SrGe$_2$VO$_6$ in C2, No. 5 by r2SCAN+U (remark: the magnetic order is undecided) -> total magnetic moment per atom 0.10 μ_B/atom
ScHf$_2$TiGe$_2$ in P$\bar{4}$m2, No. 115 by r²SCAN -> total magnetic moment per atom 0.00 μ_B/atom
gamma-CuCl by SCAN -> total magnetic moment per atom 0.00 μ_B/atom
CuIn$_3$Te$_5$ in P6$_3$/mmc, No. 194 by r2SCAN+rVV10 -> total magnetic moment per atom 0.00 μ_B/atom
spinel MnFe2O4 in Fd-3m by r2SCAN+U -> total magnetic moment per atom 0.71 μ_B/atom; vs measured: saturation moment per atom = 0.657 μB (spinel)
Ta$_4$CuC in P2$_1$3, No. 198 by r²SCAN -> total magnetic moment per atom 0.00 μ_B/atom
IrP2O5 in C2 by r2SCAN+rVV10 -> total magnetic moment per atom 0.00 μ_B/atom
Pd2HfO5 in P21 by r²SCAN -> total magnetic moment per atom 0.00 μ_B/atom
ScBe$_2$B$_{12}$ in Fm$\bar{3}$m, No. 225 by r²SCAN -> total magnetic moment per atom 0.00 μ_B/atom
Cs$_2$K$_3$Ti$_2$F$_{13}$ in Cm, No. 8 by r²SCAN -> total magnetic moment per atom 0.00 μ_B/atom
Mn6Sn in C2/m by r²SCAN -> total magnetic moment per atom 0.00 μ_B/atom
BaCuFeF6 in P21/c by r2SCAN+U (remark: the magnetic order is undecided) -> total magnetic moment per atom 0.00 μ_B/atom